First-principles data

r2SCAN run on Pb3ZrPd2 (Fmm2) finished: cell volume per atom = 22 Å3/atom
rev-vdW-DF2 run on SbSe (Imm2), ε_biax = -1.5% in the (010) plane finished: cell volume per atom = 28 Å3/atom
PBEsol run on Sr3CaS4 (P4/mmm) finished: lowest ω_opt(Γ) (< 0 if imaginary) = 62.87 cm⁻¹
HSE06+D3(BJ) run on C6H15Cl3CuN2O (Pna21), at 1 gigapascals finished: net spin moment = 0.0 μB/atom
HSE06 run on SnCdPbTe3 (P3m1), under biaxial strain of +3.6% in the (0001) plane, other dimensions fixed finished: theoretical band gap E_g = 0.7 eV
LDA run on NbBaP2O8 (P-3m1) (remark: doubtful: a missing or small moment may come from starting with too little spin, or none) finished: N(E) within ~0.4 eV of E_F = 0.365 states/eV per atom
WC run on AlH3 (R-3c), at 5 gigapascals finished: CBM effective mass = 0.33 m0
r2SCAN run on Na2BaGeSSe3 (Cmc21) finished: theoretical band gap E_g = 2.2 eV
vdW-DF3-opt1 run on TiMgF6 (R-3) finished: formation energy from the elements = -3.6 eV/atom
rVV10 run on C6H6GaIO2 (P-1) finished: theoretical E_g (direct) = 2.997 eV
PBEsol run on Co2Pt5Ge3Si5 (R3m) finished: cell volume per atom = 16 Å3/atom
MACE-MPA-0 (machine-learned potential) run on Al6CuNi2 (Immm) finished: bulk modulus = 104 GPa
vdW-DF-cx run on HfBa2OS3 (Immm) finished: directionally averaged hole effective mass (harmonic mean) = 0.591 m0
r2SCAN run on TiNb2N3 (Immm), ε_biax = +3% in the (100) plane finished: cell volume per atom = 11 Å3/atom
PBEsol run on Ni3Pt4Co3Mn2 (P2/m), under biaxial strain of +4.5% in the (001) plane, other dimensions fixed finished: net spin moment = 1.4 μB/atom
r2SCAN run on Ti5Pb3 (P63/mcm), -1.2% uniaxial strain along [0001] finished: lattice parameter a = 8.188 Å, cell parameter along the c axis = 5.461 Å, volumetric mass density = 9.016 g cm⁻³, avg. NN distance r_NN = 2.774 Å, shortest center-to-vertex distance in the Pb coordination polyhedron = 2.789 Å, maximum first-shell Pb–neighbour separation r_max = 3.272 Å